Simulation summary

DFT-r2SCAN run on orthorhombic Co2MnSi3 (space group Cmmm) finished: calculated density = 6.83 g/cm3, energy above the convex hull of competing phases = 119 meV per atom, cohesive energy of the solid = 4.77 eV per atom, DOS at E_F = 0.28 per eV per atom
DFT-r2SCAN run on tetragonal Co2BaGe2 (space group I4/mmm) finished: calculated density = 6.58 g/cm3, energy above the convex hull of competing phases = 52 meV per atom, cohesive energy of the solid = 4.16 eV per atom, DOS at E_F = 0.29 per eV per atom